Relaxed structures from a DFT study of Ti on Si's site at the C core of the Lomer edge dislocation in SiC (F-43m)

They can include metastable forms and reference structures, such as a clean host or a free molecule. Learned potentials proposed many of the starting structures, and made any amorphous part.

The defect in the dipole's cell (C280Si279Ti), relaxed in r2SCAN:
560
Lattice="15.3561 -15.482 -1.5404 15.3562 15.482 1.5401 0 0 12.3218" pbc="T T T"
Si 15.321 -13.818 0
C 16.973 -12.724 0
C 13.923 -12.649 0
Si 15.748 -9.397 0
Si 18.827 -9.444 0
Si 12.737 -9.321 0
Si 9.729 -9.209 0
C 20.43 -8.357 -0.001
C 14.276 -8.266 0
C 17.313 -8.305 0
C 8.187 -8.197 0
C 11.27 -8.209 0
Si 6.65 -5.163 0
Si 9.725 -5.163 0
Si 12.733 -5.073 0
Si 15.728 -4.991 0
Si 18.815 -4.95 0
Si 21.956 -4.895 -0.001
Si 25.132 -4.895 -0.001
C 8.187 -4.178 0
C 5.18 -4.06 0
C 11.195 -4.06 0
C 14.161 -3.907 0
C 17.209 -3.861 0
C 20.331 -3.792 0.002
C 23.544 -3.754 -0.032
C 26.756 -3.792 0.002
Si 7.038 -1.04 0
Si 9.337 -1.04 0
Si 4.181 -0.677 0
Si 12.194 -0.678 0
Si 1.133 -0.582 0
Si 15.242 -0.582 0
Si 18.339 -0.511 -0.001
Si 28.748 -0.511 -0.001
Si 21.504 -0.342 -0.001
Si 25.583 -0.342 -0.001
C 15.077 -14.903 1.541
Si 14.077 -11.562 1.541
Si 17.125 -11.632 1.541
C 18.76 -10.562 1.54
C 15.666 -10.489 1.541
C 12.678 -10.375 1.54
Si 8.187 -7.185 1.54
Si 11.272 -7.188 1.54
Si 14.286 -7.197 1.54
Si 17.323 -7.194 1.54
Si 20.43 -7.21 1.54
Si 23.544 -7.214 1.54
C 6.641 -6.178 1.54
C 9.734 -6.178 1.54
C 12.776 -6.12 1.54
C 15.785 -6.084 1.54
C 18.864 -6.077 1.54
C 21.984 -6.046 1.54
Si 8.188 -3.176 1.54
Si 5.253 -3.018 1.54
Si 11.122 -3.018 1.54
Si 14.033 -2.822 1.54
Si 17.077 -2.759 1.54
Si 20.216 -2.656 1.54
Si 26.871 -2.656 1.54
Ti 23.544 -2.447 1.54
C 6.773 -2.049 1.54
C 9.602 -2.049 1.54
C 3.935 -1.758 1.54
C 12.44 -1.758 1.54
C 15.451 -1.669 1.54
C 18.526 -1.608 1.54
C 28.561 -1.608 1.54
C 21.639 -1.418 1.54
C 25.448 -1.418 1.54
Si 6.236 1.435 1.54
Si 10.138 1.435 1.54
Si 3.051 1.598 1.54
Si 13.323 1.598 1.54
Si 16.411 1.664 1.54
Si 19.427 1.766 1.54
Si 27.66 1.766 1.54
Si 22.255 2.086 1.54
Si 24.833 2.086 1.54
C 8.187 2.408 1.54
C 4.782 2.655 1.54
C 11.593 2.655 1.54
C 14.758 2.758 1.54
C 17.808 2.833 1.54
C 20.699 3.047 1.54
C 26.388 3.047 1.54
C 23.544 3.322 1.54
Si 6.621 5.943 1.54
Si 9.754 5.943 1.54
Si 12.904 6.037 1.54
Si 15.983 6.085 1.54
Si 18.994 6.161 1.54
Si 22.002 6.273 1.54
C 8.188 7.108 1.54
C 11.301 7.125 1.54
C 14.418 7.176 1.54
C 17.455 7.216 1.54
C 20.461 7.273 1.54
Si 18.998 10.409 1.54
Si 12.916 10.532 1.54
Si 16.003 10.491 1.54
C 14.523 11.621 1.54
C 17.57 11.575 1.54
Si 15.319 -13.818 3.081
C 16.972 -12.724 3.081
C 13.922 -12.648 3.083
Si 15.748 -9.397 3.081
Si 18.827 -9.444 3.081
Si 12.737 -9.32 3.081
Si 9.729 -9.209 3.081
C 20.43 -8.357 3.081
C 14.276 -8.266 3.081
C 17.313 -8.305 3.081
C 8.187 -8.196 3.081
C 11.27 -8.209 3.081
Si 6.65 -5.163 3.081
Si 9.725 -5.163 3.081
Si 12.733 -5.073 3.081
Si 15.728 -4.99 3.081
Si 18.815 -4.95 3.081
Si 21.956 -4.895 3.081
Si 25.132 -4.895 3.081
C 8.187 -4.178 3.081
C 5.18 -4.06 3.081
C 11.195 -4.06 3.08
C 14.161 -3.907 3.08
C 17.209 -3.861 3.08
C 20.331 -3.792 3.079
C 23.544 -3.754 3.113
C 26.756 -3.792 3.079
Si 7.038 -1.04 3.081
Si 9.337 -1.04 3.081
Si 4.181 -0.677 3.081
Si 12.194 -0.678 3.081
Si 1.133 -0.582 3.081
Si 15.242 -0.582 3.081
Si 18.339 -0.511 3.081
Si 28.748 -0.511 3.081
Si 21.504 -0.342 3.081
Si 25.584 -0.342 3.081
C 5.899 0.377 3.081
C 10.475 0.377 3.081
C 2.804 0.515 3.081
C 13.571 0.516 3.081
C 16.654 0.579 3.081
C 19.738 0.688 3.088
C 27.35 0.688 3.088
C 22.721 1.065 3.079
C 24.367 1.065 3.079
Si 8.187 3.576 3.081
Si 4.908 3.761 3.081
Si 11.467 3.76 3.081
Si 14.606 3.85 3.081
Si 17.654 3.92 3.081
Si 20.608 4.099 3.081
Si 26.479 4.099 3.081
Si 23.544 4.286 3.081
C 6.596 4.782 3.081
C 9.778 4.782 3.081
C 12.97 4.92 3.081
C 16.065 4.993 3.081
C 19.053 5.107 3.081
C 22.013 5.268 3.081
C 25.074 5.268 3.081
Si 11.301 8.272 3.081
Si 14.408 8.288 3.081
Si 17.445 8.285 3.081
Si 20.459 8.294 3.081
C 9.747 9.436 3.081
C 12.867 9.405 3.081
C 15.946 9.398 3.081
C 18.955 9.362 3.08
Si 14.654 12.724 3.081
Si 17.698 12.66 3.081
C 16.28 13.813 3.081
C 15.069 -14.906 4.621
Si 14.076 -11.562 4.622
Si 17.124 -11.632 4.621
C 18.76 -10.562 4.621
C 15.666 -10.489 4.622
C 12.678 -10.375 4.621
Si 8.187 -7.184 4.621
Si 11.272 -7.188 4.621
Si 14.286 -7.197 4.621
Si 17.323 -7.194 4.621
Si 20.43 -7.209 4.623
Si 23.544 -7.211 4.622
C 6.641 -6.177 4.621
C 9.734 -6.177 4.621
C 12.777 -6.119 4.621
C 15.786 -6.083 4.621
C 18.864 -6.077 4.621
C 21.981 -6.045 4.625
Si 8.188 -3.175 4.621
Si 5.252 -3.017 4.621
Si 11.123 -3.018 4.621
Si 14.038 -2.822 4.621
Si 17.092 -2.759 4.62
Si 20.251 -2.667 4.618
Si 26.837 -2.667 4.618
Si 23.544 -2.528 4.619
C 6.772 -2.049 4.621
C 9.603 -2.049 4.621
C 3.931 -1.759 4.621
C 12.443 -1.759 4.621
C 15.461 -1.67 4.62
C 18.554 -1.61 4.62
C 28.533 -1.61 4.619
C 21.76 -1.474 4.616
C 25.327 -1.474 4.616
Si 6.236 1.435 4.621
Si 10.139 1.435 4.621
Si 3.05 1.598 4.621
Si 13.325 1.598 4.621
Si 16.412 1.664 4.622
Si 19.429 1.765 4.625
Si 27.659 1.766 4.625
Si 22.254 2.084 4.62
Si 24.833 2.084 4.62
C 8.187 2.408 4.621
C 4.781 2.655 4.621
C 11.593 2.655 4.621
C 14.759 2.757 4.621
C 17.809 2.834 4.623
C 20.7 3.047 4.621
C 26.388 3.047 4.621
C 23.544 3.321 4.62
Si 6.621 5.943 4.621
Si 9.754 5.943 4.621
Si 12.904 6.037 4.621
Si 15.983 6.085 4.621
Si 18.994 6.162 4.621
Si 22.002 6.273 4.621
C 8.188 7.108 4.621
C 11.301 7.125 4.622
C 14.418 7.176 4.621
C 17.455 7.216 4.621
C 20.461 7.273 4.621
Si 18.998 10.409 4.621
Si 12.916 10.532 4.621
Si 16.003 10.491 4.621
C 14.523 11.621 4.621
C 17.57 11.575 4.621
Si 15.315 -13.82 6.161
C 13.918 -12.652 6.161
C 16.97 -12.725 6.161
Si 15.748 -9.397 6.161
Si 18.827 -9.444 6.162
Si 12.737 -9.32 6.161
Si 9.729 -9.209 6.161
C 20.43 -8.356 6.163
C 14.276 -8.265 6.161
C 17.314 -8.305 6.161
C 8.187 -8.196 6.161
C 11.27 -8.208 6.161
Si 6.649 -5.163 6.161
Si 9.726 -5.163 6.161
Si 12.734 -5.073 6.161
Si 15.73 -4.99 6.161
Si 18.819 -4.949 6.161
Si 21.963 -4.881 6.159
Si 25.124 -4.881 6.159
C 8.187 -4.177 6.161
C 5.179 -4.059 6.161
C 11.196 -4.06 6.161
C 14.163 -3.907 6.161
C 17.213 -3.861 6.161
C 20.337 -3.791 6.16
C 26.75 -3.791 6.16
C 23.544 -3.691 6.161
Si 7.038 -1.04 6.161
Si 9.337 -1.04 6.161
Si 4.178 -0.678 6.161
Si 12.197 -0.678 6.161
Si 1.127 -0.583 6.161
Si 15.248 -0.583 6.161
Si 18.352 -0.515 6.161
Si 28.735 -0.515 6.161
Si 21.546 -0.363 6.16
Si 25.541 -0.363 6.16
C 5.898 0.376 6.161
C 10.477 0.376 6.161
C 2.8 0.515 6.161
C 13.575 0.515 6.161
C 16.662 0.576 6.161
C 19.757 0.675 6.161
C 27.331 0.675 6.161
C 22.725 1.067 6.161
C 24.363 1.067 6.161
Si 8.187 3.576 6.161
Si 4.908 3.76 6.161
Si 11.467 3.76 6.161
Si 14.607 3.85 6.162
Si 17.655 3.92 6.162
Si 20.609 4.099 6.161
Si 26.479 4.099 6.161
Si 23.544 4.286 6.161
C 6.596 4.782 6.162
C 9.778 4.782 6.162
C 12.971 4.92 6.162
C 16.065 4.993 6.162
C 19.053 5.107 6.161
C 22.013 5.268 6.161
C 25.074 5.268 6.161
Si 11.301 8.273 6.163
Si 14.408 8.288 6.161
Si 17.445 8.285 6.161
Si 20.459 8.294 6.161
C 9.75 9.437 6.165
C 12.867 9.405 6.161
C 15.945 9.398 6.161
C 18.954 9.363 6.161
Si 14.639 12.723 6.16
Si 17.693 12.66 6.161
C 16.27 13.812 6.161
C 15.069 -14.906 7.701
Si 14.076 -11.562 7.7
Si 17.124 -11.632 7.701
C 18.76 -10.563 7.701
C 15.666 -10.489 7.701
C 12.678 -10.375 7.701
Si 8.187 -7.184 7.701
Si 11.272 -7.188 7.701
Si 14.287 -7.197 7.701
Si 17.325 -7.193 7.701
Si 20.434 -7.205 7.701
Si 23.544 -7.208 7.701
C 6.641 -6.177 7.701
C 9.734 -6.177 7.701
C 12.777 -6.119 7.701
C 15.787 -6.083 7.701
C 18.866 -6.075 7.701
C 21.988 -6.035 7.701
Si 8.187 -3.175 7.701
Si 5.251 -3.017 7.701
Si 11.124 -3.017 7.701
Si 14.04 -2.822 7.701
Si 17.095 -2.759 7.701
Si 20.255 -2.667 7.701
Si 26.833 -2.667 7.701
Si 23.544 -2.532 7.701
C 6.772 -2.049 7.701
C 9.603 -2.049 7.701
C 3.93 -1.759 7.701
C 12.444 -1.759 7.701
C 15.463 -1.671 7.701
C 18.557 -1.612 7.701
C 28.53 -1.612 7.701
C 21.769 -1.479 7.701
C 25.318 -1.479 7.701
Si 6.235 1.434 7.701
Si 10.14 1.434 7.701
Si 3.049 1.597 7.701
Si 13.326 1.597 7.701
Si 16.416 1.662 7.701
Si 19.436 1.759 7.701
Si 27.651 1.759 7.701
Si 22.254 2.084 7.701
Si 24.833 2.084 7.701
C 8.187 2.408 7.701
C 4.78 2.655 7.701
C 11.594 2.654 7.701
C 14.761 2.756 7.701
C 17.813 2.83 7.701
C 20.7 3.047 7.701
C 26.387 3.047 7.701
C 23.544 3.321 7.701
Si 6.622 5.944 7.702
Si 9.753 5.944 7.702
Si 12.904 6.037 7.702
Si 15.983 6.085 7.701
Si 18.994 6.162 7.701
Si 22.002 6.273 7.701
C 8.188 7.109 7.702
C 11.301 7.126 7.703
C 14.417 7.177 7.702
C 17.455 7.217 7.701
C 20.461 7.273 7.701
Si 18.997 10.409 7.701
Si 12.912 10.533 7.701
Si 16.001 10.492 7.701
C 14.518 11.621 7.701
C 17.568 11.575 7.701
Si 15.319 -13.818 9.24
C 16.972 -12.725 9.241
C 13.922 -12.648 9.239
Si 15.748 -9.397 9.241
Si 18.827 -9.444 9.24
Si 12.737 -9.32 9.241
Si 9.729 -9.209 9.241
C 20.43 -8.356 9.24
C 14.276 -8.266 9.241
C 17.314 -8.305 9.241
C 8.187 -8.196 9.241
C 11.27 -8.209 9.241
Si 6.649 -5.163 9.242
Si 9.726 -5.163 9.242
Si 12.734 -5.073 9.241
Si 15.73 -4.99 9.241
Si 18.819 -4.949 9.242
Si 21.963 -4.881 9.243
Si 25.124 -4.881 9.243
C 8.187 -4.178 9.242
C 5.179 -4.059 9.242
C 11.196 -4.06 9.241
C 14.163 -3.907 9.241
C 17.213 -3.861 9.242
C 20.337 -3.791 9.242
C 26.75 -3.791 9.242
C 23.544 -3.691 9.241
Si 7.038 -1.04 9.242
Si 9.337 -1.04 9.241
Si 4.178 -0.678 9.242
Si 12.197 -0.678 9.241
Si 1.127 -0.583 9.242
Si 15.248 -0.583 9.241
Si 18.352 -0.515 9.242
Si 28.735 -0.515 9.241
Si 21.546 -0.363 9.242
Si 25.541 -0.363 9.242
C 5.898 0.376 9.242
C 10.477 0.376 9.242
C 2.8 0.515 9.242
C 13.575 0.515 9.241
C 16.662 0.576 9.242
C 19.757 0.675 9.241
C 27.331 0.675 9.241
C 22.725 1.067 9.242
C 24.363 1.067 9.242
Si 8.187 3.576 9.241
Si 4.908 3.76 9.241
Si 11.467 3.76 9.241
Si 14.607 3.85 9.241
Si 17.655 3.92 9.24
Si 20.609 4.099 9.241
Si 26.479 4.099 9.241
Si 23.544 4.286 9.241
C 6.596 4.782 9.241
C 9.778 4.782 9.241
C 12.971 4.919 9.241
C 16.065 4.993 9.241
C 19.053 5.107 9.241
C 22.013 5.268 9.241
C 25.074 5.268 9.241
Si 11.297 8.277 9.241
Si 14.407 8.289 9.241
Si 17.444 8.285 9.241
Si 20.459 8.294 9.241
C 9.743 9.447 9.242
C 12.865 9.407 9.242
C 15.944 9.399 9.242
C 18.954 9.363 9.242
Si 14.636 12.723 9.242
Si 17.691 12.66 9.241
C 16.268 13.811 9.241
C 15.077 -14.903 10.781
Si 14.077 -11.562 10.781
Si 17.125 -11.632 10.781
C 18.761 -10.562 10.781
C 15.667 -10.489 10.781
C 12.678 -10.375 10.781
Si 8.187 -7.185 10.782
Si 11.272 -7.188 10.782
Si 14.286 -7.197 10.781
Si 17.323 -7.194 10.781
Si 20.43 -7.209 10.779
Si 23.544 -7.211 10.781
C 6.641 -6.178 10.782
C 9.734 -6.178 10.782
C 12.777 -6.12 10.781
C 15.786 -6.084 10.781
C 18.864 -6.077 10.781
C 21.981 -6.045 10.778
Si 8.188 -3.175 10.782
Si 5.252 -3.017 10.782
Si 11.123 -3.018 10.782
Si 14.038 -2.822 10.782
Si 17.092 -2.759 10.782
Si 20.251 -2.667 10.784
Si 26.837 -2.667 10.784
Si 23.544 -2.528 10.783
C 6.772 -2.049 10.782
C 9.603 -2.049 10.782
C 3.931 -1.759 10.782
C 12.443 -1.759 10.782
C 15.461 -1.67 10.782
C 18.554 -1.61 10.783
C 28.534 -1.61 10.783
C 21.76 -1.474 10.786
C 25.327 -1.474 10.786
Si 6.236 1.435 10.782
Si 10.139 1.434 10.782
Si 3.05 1.598 10.781
Si 13.325 1.598 10.781
Si 16.413 1.664 10.781
Si 19.429 1.765 10.777
Si 27.659 1.766 10.777
Si 22.254 2.084 10.782
Si 24.833 2.084 10.782
C 8.187 2.408 10.782
C 4.781 2.655 10.782
C 11.594 2.655 10.782
C 14.76 2.757 10.781
C 17.809 2.833 10.779
C 20.7 3.047 10.781
C 26.388 3.047 10.781
C 23.544 3.32 10.782
Si 6.622 5.944 10.781
Si 9.753 5.944 10.781
Si 12.904 6.037 10.781
Si 15.983 6.085 10.781
Si 18.994 6.162 10.781
Si 22.002 6.273 10.781
C 8.188 7.109 10.781
C 11.301 7.126 10.78
C 14.418 7.176 10.781
C 17.455 7.216 10.781
C 20.461 7.273 10.781
Si 18.997 10.409 10.782
Si 12.912 10.533 10.782
Si 16.001 10.492 10.782
C 14.518 11.621 10.782
C 17.568 11.575 10.782
C 5.899 0.377 12.322
C 10.476 0.377 12.322
C 2.804 0.515 12.322
C 13.571 0.515 12.322
C 16.654 0.579 12.322
C 19.738 0.688 12.314
C 27.349 0.688 12.314
C 22.72 1.065 12.323
C 24.367 1.065 12.323
Si 8.187 3.576 12.322
Si 4.908 3.76 12.322
Si 11.467 3.76 12.322
Si 14.606 3.85 12.322
Si 17.654 3.92 12.321
Si 20.608 4.099 12.321
Si 26.479 4.099 12.321
Si 23.544 4.287 12.322
C 6.596 4.782 12.321
C 9.778 4.782 12.322
C 12.97 4.92 12.321
C 16.065 4.993 12.322
C 19.053 5.107 12.322
C 22.013 5.268 12.322
C 25.074 5.268 12.322
Si 11.301 8.273 12.32
Si 14.408 8.288 12.322
Si 17.445 8.285 12.322
Si 20.459 8.294 12.322
C 9.75 9.437 12.318
C 12.867 9.405 12.322
C 15.945 9.398 12.322
C 18.954 9.362 12.322
Si 14.639 12.723 12.323
Si 17.693 12.66 12.322
C 16.27 13.812 12.322
